Cl-modified a-HfO2 (O → 2 Cl, 5.0 per nm²), initially bare, recoil ejection of HfCl4 from the surface, kick along the outward normal to the group HfCl4 as a whole with ligands that it shared with its neighbours, which has 1 Hf-O, 1 Hf-Cl and 1 Cl-Hf bonds to the surface and whose Hf lies 1.94 Å below the highest atom, 1.19 nm² cell at 0 K; r²SCAN (remark: a learned potential made the glass); pre-recoil average Bader net charge of the chlorine atoms bonded to it -0.69 e; pre-recoil average Bader net charge of the hafnium atoms bonded to it 2.53 e; pre-recoil average Bader net charge of the oxygen atoms bonded to it -1.34 e